First-principles data

HSE06 ΔSCF predicts that a Si atom (bonded to 3 O at 1.63 to 1.64 Å and 1 Si at 2.41 Å; 1.4 Å from the defect's centre; 2.6 Å into the amorphous SiO2 from the interface at the Si face (0001) of 4H-SiC) at an O vacancy (charge 0; 2.7 Å into the amorphous SiO2 from the interface at the Si face (0001) of 4H-SiC) in a stack of SiO2/4H-SiC structure with polar interfaces (remark: atoms' shifts narrowly missed their lab check; one small model of the interface; the frozen core made Si's shifts 12% too large in test molecules; includes this model's interface dipole) has a Si 2p core-level shift relative to the mean binding energy inside defect-free 4H-SiC of 1.67 eV.